Task: estimate the GGA-PBEsol result for CaGaAl<sub>2</sub> [Pnma, No. 62].
Answer: lowest optical phonon at the zone centre (negative if imaginary) 66.76 cm⁻¹